wurtzite GaN (space group P63mc), Ge on Ga's site next to Zn on Ga's site, charge 0 by DFT-r2SCAN (remark: such values missed their lab check) => initial-state chemical shift of the nitrogen 1s binding energy for one atom 1.1 Å from the centre of the defect, referenced to the perfect lattice 0.12 eV, initial-state N 1s core-level binding-energy shift relative to the perfect crystal, averaged over 2 atoms 2.5 Å from the defect center 0.58 eV, initial-state N 1s core-level binding-energy shift relative to the perfect crystal, averaged over 2 atoms 2.6 Å from the defect center -0.50 eV, initial-state chemical shift of the nitrogen 1s binding energy for one atom 3.3 Å from the centre of the defect, referenced to the perfect lattice 0.57 eV, initial-state chemical shift of the nitrogen 1s binding energy for one atom 3.4 Å from the centre of the defect, referenced to the perfect lattice -0.53 eV
wurtzite AlN (space group P63mc), Ti on Al's site next to Y on Al's site, charge +1 by DFT-r2SCAN (remark: such values missed their lab check) => initial-state chemical shift of the nitrogen 1s binding energy for one atom 4.3 Å from the centre of the defect, referenced to the perfect lattice 0.81 eV